Simulation summary

WPtSrO₆ (No. 149) / vdW-DF-C09 / harmonic average of the effective mass of holes over crystal directions: 1.476 m_0
hexagonal cadmium sulphide, +2% [0001] uniaxial strain, lateral dimensions fixed / Stillinger-Weber (force field) / E_strain: 3.731 meV atom⁻¹ / axial stress under uniaxial loading (tensile positive): 2.361 GPa
lithium platinate (No. 12), under 10 GPa pressure / r²SCAN+D3(BJ) (remark: without LO-TO splitting) / maximum zone-center phonon frequency (no LO-TO splitting): 649 cm^-1
Zn₅Hg₃S₈ (No. 156) / PBEsol / lowest optical phonon frequency at Γ (imaginary shown as negative): 18.72 cm^-1 / lattice thermal conductivity perpendicular to the c axis at 300 K: 2.157 W m⁻¹ K⁻¹ / average lattice thermal conductivity of the isotopically pure crystal at 300 K: 1.712 W m⁻¹ K⁻¹
Sn2Si3Ge3 (Pm), +2% uniaxial strain along [001], other dimensions held / SevenNet-0 (machine-learned potential) / lowest optical phonon frequency at Γ (imaginary shown as negative): 50.08 cm^-1
Zn₂MgTe₃ (No. 36) / r²SCAN / lowest optical phonon frequency at Γ (imaginary shown as negative): 42.06 cm^-1 / average high-frequency dielectric constant: 6.611 / direction-averaged n(0): 2.571
NiBaSe₃ (No. 194) / PBEsol / near-Fermi-level density of states (DOS, window half-width ≈ 0.2 eV): 0.756 states/eV per atom
Ni₄Pt₃PdGe₂Si₂ (No. 107) / PBEsol / near-Fermi-level density of states (DOS, window half-width ≈ 0.4 eV): 0.202 states/eV per atom / G_VRH: 65.55 GPa / Young's modulus (Voigt–Reuss–Hill average): 178.5 GPa / maximum phonon frequency at Γ (simulation cell): 433.4 cm^-1 / alloy formation enthalpy from the P4mm parent compounds Pt₂Ni₂GeSi and Pd₂Ni₂GeSi: -1.046 meV atom⁻¹ / polycrystalline Poisson's ratio ν (Hill average): 0.362
PtBaGe₃ (No. 42) / r²SCAN+rVV10 / calculated energy band gap: 0.00 eV
Al₃CuIrRu (No. 10) / PBEsol (remark: without LO-TO splitting) / maximum zone-center phonon frequency (no LO-TO splitting): 398 cm^-1
Sc3Pd2Au (P4/mmm), on the lattice of Sc3Pd2Cu / HSE06 / calculated energy band gap: 0.00 eV
AlPdMg₅ (No. 123) / PBEsol / compression modulus: 54 GPa